Calculations on a L10 VPt(101) slab (6.6 Å film) with HSE06 yield a density of states within about 0.2 eV of the Fermi level of 0.786 states/eV per atom.
With r2SCANh, we obtain for F substituting for O (3-fold site) in Rb2H2SeO2Cl4 [Cmc21] (1 in 8) a calculated widest gap near the Fermi level of 2.188 eV, a calculated gap between filled and empty levels of 2.188 eV, a net spin moment of the cell of 1 μB and a largest spin moment on one atom of 0.461 μB.